DFT results

compound & space group & system & theory & result \\
\hline
HfVSe4 & C2/m & - & PBEsol & near-Fermi-level density of states (DOS, window half-width ≈ 0.2 eV) 0.490 states/eV per atom; electron spin polarization in an energy window around E_F 73.80 %; largest local magnetic moment (spin contribution) 1.502 μB \\
YAuSn & P63mc & Cd substituting for Au, 25% Cd & LDA & near-Fermi-level density of states (DOS, window half-width ≈ 0.4 eV) 0.335 states/eV per atom \\